Computed values

rev-vdW-DF2 gives the reaction Ni(dmap)2* → Ni(CH3N(CH3)CHCH(CH3)O)(dmap)* + H* on Ni/Si-terminated NiSi(111) precovered with 3.9 I per nm² (1.54 nm² cell, dmap: 1-dimethylamino-2-propoxide) (remark: this method missed its lab check on clean surfaces' barriers; the barrier may be far too high, as the path may not begin at the reactant's lowest pose; the layer rearranges into a higher form than its reference, and a lower one may exist; any barrier to entering the layer is left out) a transition-state energy relative to the gas-phase reactant of -1.57 eV.